We ran r2SCAN meta-GGA on the Sc atom at the [1$\bar{2}$10]-axis symmetric tilt grain boundary on the (10$\bar{1}$2) plane of hcp Ru (one Ru atom replaced by solute per 0.69 nm² of GB, 1.9 Å from the boundary plane) (remark: this method missed its lab check) and found that its E$_{seg}$ relative to a substitutional site in bulk Ru (negative if bound) is -0.19 eV.